Task: estimate the evGW0@r2SCAN result for β-GaS (P63/mmc).
Answer: calculated Eg^dir 3.371 eV
When it is measured, the smallest direct gap is 3.05 eV (hexagonal).

Q: What does PBEsol give for V2TiBaO8 (P-3m1) (on the lattice of BaHfV2O8)?
A: The calculated Eg^dir is 2.228 eV.